Computed values

Crystal, Case, Method, Remark, O Bader charge (ground state) [e]
"dried a-SiO2 with strained, exposed Si atoms and 1.4 free OH groups per nm²", "surface O atom (bonded to Cl of the adsorbate; 1.3 Å above the adsorbate-free surface's top heavy atom) beside reacted ClF3 (split into ClFO (with O from the slab, with no bond to the surface) and 2 × F (on Si)), adsorbed at an areal density of 0.69/nm²", r2SCAN on r2SCAN+rVV10 geometries, "one small patch, and a learned potential made the glass; the surface is metastable, as it has a lower form; other products may be lower", -0.78